DFT results

Pt(CH3)2(CO)2* → Pt(CH3)(CO)2* + CH3* on Pt(111) by RPBE//rev-vdW-DF2 (remark: this method puts whole depositions too far uphill; a ligand is bound by another atom than usual) => ΔE of reaction with adsorbates at infinite separation -0.17 eV